| Formula | Symmetry | System | Functional | Remark | Result |
|---|---|---|---|---|---|
| Sr2Mg2SiGe | P4mm, No. 99 | Zn on the Mg site, substitution level 1/8 | DFT-PBEsol | - | density of electronic states g(E) within roughly 0.4 eV on either side of the Fermi level 0.186 states/eV per atom |
| Pt2NiAl3 | R3m | Ga substituting for Al (site 1 of 3), 1 in 12 | HISS | - | density of electronic states g(E) within roughly 0.4 eV on either side of the Fermi level 0.331 states/eV per atom |
| Ti2RuAl3 | P63/mmc | - | vdW-DF3-opt2 | - | density of electronic states g(E) within roughly 0.4 eV on either side of the Fermi level 0.939 states/eV per atom |
| Ti4NbCN4 | I4/mmm, No. 139 | neutral antisite Ti on the Nb sublattice, supercell size: 50 atoms | DFT-HSE06 | - | density of electronic states g(E) within roughly 0.4 eV on either side of the Fermi level 0.334 states/eV per atom |
| YRhPtSi2 | I-4m2, No. 119 | neutral O in an interstitial position, supercell size: 25 atoms | DFT-r2SCAN | - | density of electronic states g(E) within roughly 0.4 eV on either side of the Fermi level 0.472 states/eV per atom |
| WH (tungsten monohydride) | P-3m1, No. 164 | - | DFT-PBEsol | - | density of electronic states g(E) within roughly 0.4 eV on either side of the Fermi level 0.367 states/eV per atom |
| AuCu5 | Cmmm, No. 65 | neutral Au vacancy, supercell size: 36 atoms | DFT-r2SCAN | - | density of electronic states g(E) within roughly 0.4 eV on either side of the Fermi level 0.295 states/eV per atom |
| IrCuAl2 | Cmme, No. 67 | Sn on the Al site (12-fold site), substitution level 1/24 | DFT-PBEsol | - | density of electronic states g(E) within roughly 0.4 eV on either side of the Fermi level 0.144 states/eV per atom |
| HfPo | P63/mmc, No. 194 | (11-20) slab, t_film = 3.7 Å | r2SCAN+SOC | - | density of electronic states g(E) within roughly 0.4 eV on either side of the Fermi level 1.284 states/eV per atom |
| V6RhPt | Pm-3 | - | MS0 | - | density of electronic states g(E) within roughly 0.4 eV on either side of the Fermi level 0.971 states/eV per atom |
| YbGa2Al2 | I4/mmm, No. 139 | - | DFT-PBEsol | - | density of electronic states g(E) within roughly 0.4 eV on either side of the Fermi level 1.165 states/eV per atom |
| La2Ir3CoSi4 | P-4m2, No. 115 | neutral Si vacancy (next to 2 Co, 2 Ir and 1 Si), supercell size: 30 atoms | r2SCAN+rVV10 | - | density of electronic states g(E) within roughly 0.4 eV on either side of the Fermi level 0.459 states/eV per atom |
| Ca5Ag2Al | Fmmm, No. 69 | neutral Al vacancy, supercell size: 32 atoms | r2SCAN+SOC | - | density of electronic states g(E) within roughly 0.4 eV on either side of the Fermi level 0.671 states/eV per atom |
| Ta2WN3 | P-6m2, No. 187 | - | r2SCAN+SOC | - | density of electronic states g(E) within roughly 0.4 eV on either side of the Fermi level 0.313 states/eV per atom |
| Zr5Ga2Sb | Fmmm, No. 69 | neutral interstitial Ga, supercell size: 32 atoms | DFT-HSE06 | - | density of electronic states g(E) within roughly 0.4 eV on either side of the Fermi level 0.710 states/eV per atom |
| Mn6IrCo | P-6m2, No. 187 | Zn on the Co site, substitution level 1/6 | DFT-PBEsol | - | density of electronic states g(E) within roughly 0.4 eV on either side of the Fermi level 1.061 states/eV per atom |
| Ga5NP2As2 | Imm2, No. 44 | neutral P vacancy, supercell size: 30 atoms | DFT-PBEsol | - | density of electronic states g(E) within roughly 0.4 eV on either side of the Fermi level 0.114 states/eV per atom |
| Y2Ir3Rh | R-3m, No. 166 | neutral antisite Y on the Rh sublattice, supercell size: 24 atoms | DFT-r2SCAN | - | density of electronic states g(E) within roughly 0.4 eV on either side of the Fermi level 0.748 states/eV per atom |
| L12 PtAu3 | - | - | DFT-PBEsol | - | density of electronic states g(E) within roughly 0.4 eV on either side of the Fermi level 0.499 states/eV per atom; modulus of rigidity (Hill average) 25.64 GPa; Hill-averaged Young's modulus 73.77 GPa; mixing enthalpy (reference states: Pt and Au, both in space group Fm-3m) 36.86 meV per atom; ν_H 0.439; v_L (polycrystal) 3.438 km s⁻¹ |
| Rh7Co | Fm-3m | Fe substituting for Co, 1 in 4 | DFT-HSE06 | not the ground state | density of electronic states g(E) within roughly 0.4 eV on either side of the Fermi level 0.712 states/eV per atom; spin polarisation near the Fermi level -2.32 %; total spin magnetic moment of the cell 15.63 μ_B; highest spin magnetic moment among all atomic sites 3.808 μ_B |
| Y2PtAl | P4/mmm, No. 123 | - | DFT-r2SCAN | - | density of electronic states g(E) within roughly 0.4 eV on either side of the Fermi level 0.434 states/eV per atom |
| Pt6Pd4Si5 | C2, No. 5 | Co on the Pt site (site 5 of 6), substitution level 1/12 | BEEF-vdW | - | density of electronic states g(E) within roughly 0.4 eV on either side of the Fermi level 0.367 states/eV per atom |
| PtAl3 | Cmcm, No. 63 | neutral Pt vacancy, supercell size: 32 atoms | DFT-r2SCAN | - | density of electronic states g(E) within roughly 0.4 eV on either side of the Fermi level 0.270 states/eV per atom |
| Ta7Nb | I4/mmm | Zr substituting for Ta (site 1 of 3), 3.57% Zr | DFT-r2SCAN | - | density of electronic states g(E) within roughly 0.4 eV on either side of the Fermi level 1.311 states/eV per atom |